According to r2SCAN+U, Cl6CrLiNa2 (No. 146) has an average QTAIM atomic volume of Na of 9.5 Å³, an average QTAIM atomic volume of Li of 3.9 Å³, an average QTAIM atomic volume of Cr of 9.2 Å³ and an average QTAIM atomic volume of Cl of 30.8 Å³.